Simulation summary

ordered In$_{0.5}$Al$_{0.375}$Ga$_{0.125}$N [Pm, no. 6]; r2SCAN+rVV10 (remark: doubtful: it includes the strain energy of another functional's geometry); energy of mixing from InGaN2 and InAlN2 in the Pm structure -3.286 meV/atom